Simulation summary

r2SCAN+rVV10 predicts that diamond(111), with one H on each top C atom, after replacing 4.6 H per nm² by F (0.88 nm² cell) has a mean Bader charge before modification of surface C bonded to 1 F of the added atoms of 0.02 e, a mean net atomic charge (Bader) after modification, surface C with 1 added F neighbours of 0.49 e, a mean d(C–C) of intact back bonds, pre-modification, surface C receiving 1 added F of 1.532 Å and a post-modification average C–C back-bond distance (unbroken bonds) at surface C sites with 1 added F of 1.530 Å.
r2SCAN+rVV10 gives a GaAs(110) slab with 6.7 HCl per nm² adsorbed on its originally bare surface (1.35 nm² cell) (remark: a rebuilt layer, which a real surface needn't reach) a pre-modification mean Bader charge, lifted surface As bonded to 2 added H of -0.63 e, a post-modification mean Bader charge, lifted surface As bonded to 2 added H of 0.22 e, a mean d(As–Ga) of intact back bonds before modification (lifted surface As bearing 2 added H) of 2.417 Å and an As–Ga bond length following modification, averaged over the intact back bonds of raised surface As bonded to 2 added H of 2.447 Å.
r2SCAN+rVV10 gives rearranged bare monoclinic ZrO2(001) after replacement of 5.6 O/nm² with 2 Cl each (1.07 nm² cell) (remark: a rebuilt layer, which a real surface needn't reach) a pre-modification mean Bader charge, lifted surface Zr bonded to 6 added Cl of 2.61 e, a post-modification mean Bader charge, lifted surface Zr bonded to 6 added Cl of 2.47 e, a mean d(Zr–O) of intact back bonds before modification (lifted surface Zr bearing 6 added Cl) of 2.022 Å and a Zr–O bond length following modification, averaged over the intact back bonds of raised surface Zr bonded to 6 added Cl of 2.027 Å.
r2SCAN+rVV10 predicts that Ag(111) + 10.4 Br/nm² (adsorbed on the bare surface) (0.86 nm² cell) (remark: a rebuilt layer, which a real surface needn't reach) has a pre-modification mean Bader charge, lifted surface Ag bonded to 4 added Br of -0.02 e, a post-modification mean Bader charge, lifted surface Ag bonded to 4 added Br of 0.48 e, an initial (pre-modification) average length of the surviving Ag–Ag back bonds of a lifted surface Ag that gains 4 Br from the added atoms of 2.883 Å and an average length of the intact Ag–Ag back bonds after surface modification, for a lifted surface Ag bonded to 4 added Br of 3.231 Å.
r2SCAN+rVV10 gives the initially bare TiO2-terminated tetragonal SrTiO3(001) surface with 2 Cl in place of each of 5.0 O per nm² (1.21 nm² cell) (remark: a rebuilt layer, which a real surface needn't reach) a mean Bader charge before modification of surface Ti bonded to 1 Cl of the added atoms of 2.30 e, a mean net atomic charge (Bader) after modification, surface Ti with 1 added Cl neighbours of 2.31 e, an avg. Ti-O back bond length, surface before modification, intact bonds, surface Ti with 1 added Cl of 1.938 Å and a dbb(Ti–O), mean over intact back bonds, after modification, surface Ti bonded to 1 added Cl of 1.929 Å.
r2SCAN+rVV10 predicts that hydroxylated α-Al2O3(1-102), with 4.1 terminal OH and 4.1 bridging OH per nm², after adsorbing 6.6 HF per nm² (1.22 nm² cell) (remark: a rebuilt layer, which a real surface needn't reach; the starting surface has a lower form) has a pre-modification mean Bader charge, lifted surface O bonded to 1 added H of -1.40 e and a post-modification mean Bader charge, lifted surface O bonded to 1 added H of -1.21 e.
r2SCAN+rVV10 gives C54-type TiSi2(001), clean and reconstructed, after O adsorption at 15.3 nm⁻² (1.57 nm² cell) (remark: a rebuilt layer, which a real surface needn't reach) a mean Bader charge before modification of surface Si bonded to 4 O of the added atoms of -0.52 e, a mean net atomic charge (Bader) after modification, surface Si with 4 added O neighbours of 3.33 e, an avg. Si-Ti back bond length, surface before modification, intact bonds, surface Si with 4 added O of 2.701 Å and a dbb(Si–Ti), mean over intact back bonds, after modification, surface Si bonded to 4 added O of 2.761 Å.
r2SCAN+rVV10 gives H-terminated Ge(110) (one H per top Ge atom) with 4.4 HCl per nm² adsorbed (1.36 nm² cell) (remark: a rebuilt layer, which a real surface needn't reach) a mean Bader charge before modification of surface Ge bonded to 1 H of the added atoms of 0.00 e, a mean net atomic charge (Bader) after modification, surface Ge with 1 added H neighbours of 0.31 e, a mean d(Ge–Ge) of intact back bonds, pre-modification, surface Ge receiving 1 added H of 2.447 Å and a post-modification average Ge–Ge back-bond distance (unbroken bonds) at surface Ge sites with 1 added H of 2.426 Å.
r2SCAN+rVV10 gives AlN(0001), with OH on three in four of the top Al atoms and H2O on the rest, after adsorbing 6.0 HF per nm² (1.00 nm² cell) (remark: a rebuilt layer, which a real surface needn't reach; the polar slab has an unscreened field; the starting surface has a lower form) a pre-modification mean Bader charge, lifted surface Al bonded to 2 added F of 2.52 e and a post-modification mean Bader charge, lifted surface Al bonded to 2 added F of 2.62 e.
r2SCAN+rVV10 predicts that initially bare NiSi(010), in the setting Pnma, whose b is the shortest axis, after adsorbing 28.3 O per nm² (1.13 nm² cell) (remark: a rebuilt layer, which a real surface needn't reach; r2SCAN+rVV10's magnetism here may be an artefact; the starting surface has a lower form) has a pre-modification mean Bader charge, lifted surface Si bonded to 4 added O of 0.48 e and a post-modification mean Bader charge, lifted surface Si bonded to 4 added O of 3.35 e.
r2SCAN+rVV10 gives initially bare CoSi2(111), ending in a Si-Co-Si trilayer, after adsorbing 0.9 I per nm² (1.10 nm² cell) a mean Bader charge before modification of surface Co bonded to 1 I of the added atoms of -1.03 e, a mean net atomic charge (Bader) after modification, surface Co with 1 added I neighbours of -0.81 e, an avg. Co-Si back bond length, surface before modification, intact bonds, surface Co with 1 added I of 2.287 Å and a dbb(Co–Si), mean over intact back bonds, after modification, surface Co bonded to 1 added I of 2.329 Å.
r2SCAN+rVV10 predicts that the (111) surface of cubic bixbyite In2O3, initially clean, following adsorption of 6.8 HCl nm⁻² (1.78 nm² cell) (remark: a rebuilt layer, which a real surface needn't reach) has a pre-modification mean Bader charge, lifted surface In bonded to 3 added Cl of 1.91 e, a post-modification mean Bader charge, lifted surface In bonded to 3 added Cl of 1.73 e, a mean d(In–O) of intact back bonds before modification (lifted surface In bearing 3 added Cl) of 2.146 Å and an In–O bond length following modification, averaged over the intact back bonds of raised surface In bonded to 3 added Cl of 2.107 Å.
r2SCAN+rVV10 gives Rh(111) + 12.1 S/nm² (adsorbed on the bare surface) (0.75 nm² cell) (remark: a rebuilt layer, which a real surface needn't reach; r2SCAN+rVV10's magnetism here may be an artefact) a mean Bader charge before modification of surface Rh bonded to 1 S of the added atoms of 0.00 e, a mean net atomic charge (Bader) after modification, surface Rh with 1 added S neighbours of 0.06 e, a mean d(Rh–Rh) of intact back bonds, pre-modification, surface Rh receiving 1 added S of 2.670 Å and a post-modification average Rh–Rh back-bond distance (unbroken bonds) at surface Rh sites with 1 added S of 2.724 Å.
r2SCAN+rVV10 predicts that surface-hydroxylated bixbyite Y2O3(111) (3.1 × 10¹⁴ bridging OH/cm²) after HCl uptake of 4.1 × 10¹⁴ cm⁻² (1.94 nm² cell) (remark: a rebuilt layer, which a real surface needn't reach) has a mean Bader charge before modification of surface O bonded to 1 H of the added atoms of -1.47 e, a mean net atomic charge (Bader) after modification, surface O with 1 added H neighbours of -1.37 e, an avg. O-Y back bond length, surface before modification, intact bonds, surface O with 1 added H of 2.229 Å and a dbb(O–Y), mean over intact back bonds, after modification, surface O bonded to 1 added H of 2.396 Å.
r2SCAN+rVV10 predicts that an InP(110) slab with 8.2 HCl per nm² adsorbed on its originally bare surface (1.47 nm² cell) (remark: a rebuilt layer, which a real surface needn't reach) has a pre-modification mean Bader charge, lifted surface P bonded to 3 added H of -0.82 e and a post-modification mean Bader charge, lifted surface P bonded to 3 added H of 1.65 e.
r2SCAN+rVV10 gives 14.9 Cl/nm² adsorbed on the initially bare 4H-SiC (11-20) surface (1.07 nm² cell) (remark: a rebuilt layer, which a real surface needn't reach) a pre-modification mean Bader charge, lifted surface Si bonded to 3 added Cl of 2.76 e, a post-modification mean Bader charge, lifted surface Si bonded to 3 added Cl of 3.05 e, a mean d(Si–C) of intact back bonds before modification (lifted surface Si bearing 3 added Cl) of 1.764 Å and a Si–C bond length following modification, averaged over the intact back bonds of raised surface Si bonded to 3 added Cl of 1.787 Å.
r2SCAN+rVV10 gives the hydroxylated MgO(111) surface (13.1 bridging OH per nm²) after adsorption of 8.7 HCl per nm² (0.92 nm² cell) (remark: a rebuilt layer, which a real surface needn't reach) a mean Bader charge before modification of surface O bonded to 1 H of the added atoms of -1.55 e, a mean net atomic charge (Bader) after modification, surface O with 1 added H neighbours of -1.42 e, an avg. O-Mg back bond length, surface before modification, intact bonds, surface O with 1 added H of 2.068 Å and a dbb(O–Mg), mean over intact back bonds, after modification, surface O bonded to 1 added H of 2.163 Å.
r2SCAN+rVV10 predicts that the Ru(0001) slab with a (2×2) O_hcp adlayer at ¼ ML and 15.9 added Cl adatoms per nm² (1.01 nm² cell) (remark: a rebuilt layer, which a real surface needn't reach) has a pre-modification mean Bader charge, lifted surface Ru bonded to 5 added Cl of 0.24 e, a post-modification mean Bader charge, lifted surface Ru bonded to 5 added Cl of 1.32 e, a mean length of the intact back bonds to O, Ru before the modification (lifted surface Ru bonded to 5 Cl of the added atoms) of 2.232 Å and a mean length of the intact back bonds to O, Ru after the modification (lifted surface Ru bonded to 5 Cl of the added atoms) of 2.218 Å.
r2SCAN+rVV10 gives chlorine-modified α-MoO3(010) (5.4 O/nm² of the bare surface replaced, each by 2 Cl) (1.29 nm² cell) (remark: a rebuilt layer, which a real surface needn't reach; the slab may be too thin) a pre-modification mean Bader charge, lifted surface Mo bonded to 3 added Cl of 2.80 e, a post-modification mean Bader charge, lifted surface Mo bonded to 3 added Cl of 2.56 e, a mean d(Mo–O) of intact back bonds before modification (lifted surface Mo bearing 3 added Cl) of 1.965 Å and a Mo–O bond length following modification, averaged over the intact back bonds of raised surface Mo bonded to 3 added Cl of 1.893 Å.
r2SCAN+rVV10 predicts that the (10-10) surface of GaN, capped with one OH per top-layer Ga and one H per top-layer N, after uptake of 4.1 HCl per nm² (0.99 nm² cell) (remark: a rebuilt layer, which a real surface needn't reach) has a mean Bader charge before modification of surface Ga bonded to 1 Cl of the added atoms of 1.75 e, a mean net atomic charge (Bader) after modification, surface Ga with 1 added Cl neighbours of 1.68 e, an avg. Ga-N back bond length, surface before modification, intact bonds, surface Ga with 1 added Cl of 1.946 Å and a dbb(Ga–N), mean over intact back bonds, after modification, surface Ga bonded to 1 added Cl of 1.936 Å.
r2SCAN+rVV10 predicts that initially bare Pd(111), after adsorbing 5.1 Br per nm² (0.79 nm² cell) (remark: its electronic state is in doubt; r2SCAN+rVV10's magnetism here may be an artefact) has a mean Bader charge before modification of surface Pd bonded to 1 Br of the added atoms of -0.04 e, a mean net atomic charge (Bader) after modification, surface Pd with 1 added Br neighbours of 0.08 e, a mean d(Pd–Pd) of intact back bonds, pre-modification, surface Pd receiving 1 added Br of 2.754 Å and a post-modification average Pd–Pd back-bond distance (unbroken bonds) at surface Pd sites with 1 added Br of 2.751 Å.
r2SCAN+rVV10 gives Au(100) + 17.8 S/nm² (adsorbed on the bare surface) (1.34 nm² cell) (remark: a rebuilt layer, which a real surface needn't reach) a mean Bader charge before modification of surface Au bonded to 1 S of the added atoms of 0.01 e, a mean net atomic charge (Bader) after modification, surface Au with 1 added S neighbours of 0.08 e, a mean d(Au–Au) of intact back bonds, pre-modification, surface Au receiving 1 added S of 2.900 Å and a post-modification average Au–Au back-bond distance (unbroken bonds) at surface Au sites with 1 added S of 2.919 Å.
r2SCAN+rVV10 gives amorphous Si2N2O with 1.7 NH2, 3.4 OH and 3.4 NH per nm², after adsorbing 6.8 HF per nm² (1.18 nm² cell) (remark: a rebuilt layer, which a real surface needn't reach; one patch of a glass that a learned potential made; the starting surface has a lower form) a pre-modification mean Bader charge, lifted surface N bonded to 2 added H of -2.00 e and a post-modification mean Bader charge, lifted surface N bonded to 2 added H of -1.11 e.
r2SCAN+rVV10 predicts that α-quartz SiO2(10-10) with 7.6 vicinal silanols per nm², after adsorbing 4.6 HF per nm² (1.31 nm² cell) has a pre-modification mean Bader charge, lifted surface O bonded to 1 added H of -1.47 e and a post-modification mean Bader charge, lifted surface O bonded to 1 added H of -1.21 e.